In experiments on NdTiNbO6 (aeschynite, Pnma), the static permittivity is 52 (ceramic, at microwave frequency). With r²SCAN, we obtain for NdTiNbO6 (P212121) an εs of 73.8.
Calculations on Pt₃Ga₅Si (P3m1) with r²SCAN yield a spectral width of the hyperbolic region of 0.00 eV, a metric chroma (C*) of 29, a lightness L* of 84, a color coordinate a* of 4, a b* of 29 and a minimum plasma energy over polarizations of 5.82 eV.
With r2SCAN's bands fitted to HSE06's (with spin-orbit coupling), we obtain for Ca₂RuH₄ (I4/mmm) (temperature: 600, bands: hse06, doping: 21) a signed HSE06+SOC energy gap of the underlying bands (negative = overlap) of 0.23 eV.
Calculations on Mg₂Pt₂Al (I4/mmm) (wavelength: 633, thickness: 10) with r2SCAN, from the optical spectrum yield a conduction-electron plasma energy of 6.67 eV.
With r²SCAN, we obtain for BaIr2P2 (I4/mmm) a ρph(300 K) along the best-conducting direction (r2SCAN) of 35.97 micro-ohm cm, a resistivity anisotropy ρ_max/ρ_min (r2SCAN) of 1.12, a phonon-limited resistivity at 77 K from the Ziman formula (r2SCAN) of 6.08 micro-ohm cm, a temperature coefficient of resistivity (TCR) due to electron-phonon scattering at 300 K, calculated with r2SCAN of 0.37 % per K, a Drude momentum relaxation time at T = 300 K calculated with r²SCAN of 7.0 fs and a Drude plasma frequency calculated with r2SCAN of 4.33 eV.
With r2SCAN+D4, averaged at 300 K, we obtain for BiGeSBr₃ (P3m1) a direction-averaged hole mass of 2.29 m_0.
With r2SCAN, of the electrons alone, at long wavelengths, we obtain for CsNaZrO₃ (I4mm) a RI of 1.873 and a birefringence of 0.078.
Calculations on Pd₃ZnIn₂ (P3̄m1) with r²SCAN yield a solar-weighted absorptance of a planar surface of 25 %, a Q_LSP (−ε′/ε″) at 633 nm of 2.81, an optical reflectivity at a wavelength of 633 nm of 80 %, a visible light transmittance of a film 10 nm thick of 66 %, a reflectance difference between polarizations at 633 nm of 1 points and a ratio of the second-largest to the largest principal plasma energy of 0.99.
With r²SCAN, we obtain for LuCo2B2 (I4/mmm) a density of 9.47 g/cc, a formation energy with respect to competing phases of -33 meV atom⁻¹, a cohesion energy of 5.77 eV per atom and a Fermi-level density of states of 0.31 per eV per atom.
With r2SCAN+rVV10, we obtain for CuC₂N₃ (Cmcm) a net spin moment of 0.00 μB per atom.
Calculations on NaCl-type LiH with time-dependent r2SCAN yield a position of the main maximum of −Im(1/ε) in TD-DFT of 15.8 eV.
Calculations on half-Heusler ScPdBi with r2SCAN+rVV10 yield an enthalpy of formation of -0.91 eV per atom.
Calculations on BaPbTi₂O₆ (I4mm) with r²SCAN yield a net spin moment of 0.00 μB per atom.
Measurements on RhBr3 (C2/m) find a density of 5.56 g/cm³ (monoclinic). Calculations on RhBr₃ (C2/m) with r2SCAN+rVV10 yield a density of 5.50 g/cc, a formation energy with respect to competing phases of -563 meV atom⁻¹ and a cohesion energy of 3.13 eV per atom.
With r²SCAN, we obtain for Rb₂MgSiO₄ (Cmc2₁) an electronic part of the relative permittivity at the r²SCAN level of 2.50.
Calculations on Ce3GeO8 (I-42m) with r²SCAN yield an electronic part of the relative permittivity at the r²SCAN level of 6.42.
With r²SCAN, we obtain for CdZn₂O₃ (Cmc2₁) a density of 6.15 g/cc, a formation energy with respect to competing phases of 25 meV atom⁻¹ and a cohesion energy of 3.57 eV per atom.
With r²SCAN, we obtain for Rb2Sr(TeO3)2 (R-3m) a net spin moment of 0.00 μB per atom.
With r²SCAN, we obtain for Ge₂ON₂ (Cmc2₁) an electronic part of the relative permittivity at the r²SCAN level of 3.86.
With r2SCAN+rVV10, we obtain for K₃Au₃Sb₂ (R3̄m) a net spin moment of 0.00 μB per atom.
With phonons alone in PBEsol, at 300 K, we obtain for BaCu (P6₃/mmc) an electron mean free path λ (300 K) of 12.4 nm.
Calculations on ZnCN₂ (I4̄m2) with HSE yield a theoretical min. direct gap of 4.92 eV and a density of 3.29 g/cc.
Calculations on 3R-MoTe₂ (R3m) with r²SCAN yield a conduction-band density of states effective mass of 1.87 m_0, an electron effective mass in the lightest direction of 0.50 m_0, a maximum directional electron effective mass of 0.62 m_0, an energy of the next band above the CBM at the same k-point, relative to the CBM of 0.83 eV, a r²SCAN hole DOS mass mdh of 1.49 m_0 and a lowest hole effective mass in any crystal direction of 1.23 m_0.
Calculations on K2SCl6 (Fm-3m) with r²SCAN yield an enthalpy of formation of -1.16 eV per atom.